{"compound": "Ca2Ag6Al3", "space_group": "R-3c", "method": "r²SCAN", "bulk resistivity times mean free path along the axis where the product is largest [×10⁻¹⁶ Ω m²]": 23.7}
{"compound": "monoclinic CrAcOSe2", "space_group": "#12", "method": "r²SCAN", "bulk resistivity times mean free path along the axis where the product is largest [×10⁻¹⁶ Ω m²]": 255}
{"compound": "tetragonal Ga9Ru5Ca2", "space_group": "#139", "method": "r²SCAN", "bulk resistivity times mean free path along the axis where the product is largest [×10⁻¹⁶ Ω m²]": 43.7}
{"compound": "monoclinic AuCu2Ca2", "space_group": "#12", "method": "r²SCAN", "bulk resistivity times mean free path along the axis where the product is largest [×10⁻¹⁶ Ω m²]": 23.9}
{"compound": "monoclinic La4SbAsS2", "space_group": "#10", "method": "r²SCAN+rVV10", "bulk resistivity times mean free path along the axis where the product is largest [×10⁻¹⁶ Ω m²]": 27.3}
{"compound": "orthorhombic ordered Hf0.75Ti0.25", "space_group": "#25", "method": "r²SCAN", "bulk resistivity times mean free path along the axis where the product is largest [×10⁻¹⁶ Ω m²]": 15.4}
{"compound": "monoclinic Zr5Te", "space_group": "#12", "method": "r²SCAN", "bulk resistivity times mean free path along the axis where the product is largest [×10⁻¹⁶ Ω m²]": 18.8}
{"compound": "orthorhombic AlMgSr3", "space_group": "#63", "method": "r²SCAN", "bulk resistivity times mean free path along the axis where the product is largest [×10⁻¹⁶ Ω m²]": 36.9}